Computed values

When Ge₂S₃Se in Pm, No. 6 is calculated with RPA@r2SCAN, the formation energy is -0.31 eV atom⁻¹.

When Ta₃MoAsP₃ in Amm2, No. 38 is calculated with HSE06 (remark: doubtful: it includes the strain energy of another functional's geometry), the formation energy is -0.90 eV atom⁻¹.